Formula; Symmetry; System; Method; H2 adsorption energy ΔE_ads in the molecular state from r2SCAN [eV]
Sc4SeS4; #87; (001) face; r2SCAN; -0.16
Zr6SiBr12; #148; (10-11) face; r2SCAN; -0.20
Mg6Y6N4Se7Br2F2; #12; (20-3) face; r2SCAN; -0.15
Co2SbAs; P-6m2; (10-11) surface; r2SCAN; -0.63